[MACE-MPA-0 (machine-learned potential)] strontium rhodium silver nitride (Sr₂RhAgN) [P4/mmm]: shear modulus (Hill average) = 25.69 GPa, Young's modulus (Hill average) = 65.58 GPa, elastic constant C11 = 80.34 GPa, elastic constant C12 = 7.50 GPa, elastic constant C13 = 32.98 GPa, elastic constant C33 = 184.0 GPa
[PET-OMat-S (machine-learned potential)] FeCoPtNi [I-4m2]: shear modulus (Hill average) = 81.88 GPa, Young's modulus (Hill average) = 204.5 GPa, elastic constant C11 = 191.6 GPa, elastic constant C12 = 100.7 GPa, elastic constant C13 = 107.4 GPa, elastic constant C33 = 210.3 GPa